DFT results

| Compound | Space group | observed | Method | Remark | Result |
|---|---|---|---|---|---|
| Li2SrSiS4 | I-42m | band gap 3.94 eV (tetragonal) | HSE | - | calculated Eg 3.78 eV |
| CsInTe2 | I4/mcm | band gap 2.16 eV | DD-r²SCANH with spin-orbit coupling | - | calculated Eg 2.04 eV |
| PbNi2TeO6 | Cmcm | - | r²SCAN+rVV10 | - | magnetization M 0.00 Bohr magnetons per atom |
| KEuO2 | R-3m | - | r²SCAN | the magnetic order is undecided | largest atom-resolved magnetic moment 6.00 μ_B; saturation magnetization 1.04 T; lowest energy among non-FM spin configurations, referenced to FM 0.0 meV per magnetic atom |
| MnGeF6 | R-3 | - | r²SCAN | - | volume per atom 12.7 A^3/atom |
| Ta4W3BH | Amm2 | - | r²SCAN | - | mass density 16.39 g cm⁻³; cohesive energy Ec 7.26 eV per atom; DOS(EF) 0.63 per eV per atom |
| Cs2K4Fe2O5 | C2/m | - | r²SCAN | - | magnetization M 0.00 Bohr magnetons per atom |
| ThNTe | P4/nmm | - | r²SCAN+rVV10 | - | formation energy per atom -1.60 eV per atom |